Computed values

Q: What does r²SCAN give for trigonal K2Ag6S7 in P3?
A: The formation enthalpy is -0.33 eV/atom.

Task: estimate the r²SCAN result for LiCaFeN2 in C2/m.
Answer: formation enthalpy -0.66 eV/atom

Q: What does r²SCAN give for trigonal YAlSiS in P3m1?
A: The formation enthalpy is -1.10 eV/atom.

Task: estimate the r2SCAN+rVV10 result for orthorhombic K3PO2S2 in Cmc21.
Answer: formation enthalpy -1.77 eV/atom

Q: What does r2SCAN+rVV10 give for GaAlCl4 in I41/a?
A: The formation enthalpy is -1.51 eV/atom.

Q: What does GGA-PBEsol give for tetragonal LiSbS2 in I41/amd?
A: The formation enthalpy is -0.71 eV/atom.

Q: What does r²SCAN give for SrP5 in P21/m?
A: The formation enthalpy is -0.49 eV/atom.

Q: What does GGA-PBEsol give for orthorhombic calcium metatantalate (CaTa2O6) in Pmc21?
A: The formation enthalpy is -3.06 eV/atom.

Q: What does r2SCAN+D4 give for orthorhombic ordered Ga0.5Al0.5BrCl in Fmm2?
A: The formation enthalpy is -1.27 eV/atom.

Q: What does r2SCAN+U give for tetragonal Li2CuUO4 in I4/mmm?
A: The formation enthalpy is -2.41 eV/atom.

Q: What does vdW-DF3-opt2 give for trigonal molybdenum sulfide selenide (MoSeS) in P3m1?
A: The formation enthalpy is -0.79 eV/atom.

Q: What does r²SCAN give for monoclinic RhSiS in P21/c?
A: The formation enthalpy is -0.63 eV/atom.

Q: What does HSE06 give for tetragonal lithium indium oxide (LiInO2) in I41/amd?
A: The formation enthalpy is -1.77 eV/atom.

Task: estimate the r2SCAN+rVV10 result for monoclinic ordered Hf0.5Zr0.5I2 in P21/m.
Answer: formation enthalpy -0.95 eV/atom

Q: What does GGA-PBEsol give for tetragonal PbBi in P4/mmm?
A: The formation enthalpy is 0.03 eV/atom.

Q: What does HSE06 give for orthorhombic CaB3C2N in Amm2?
A: The formation enthalpy is -0.61 eV/atom.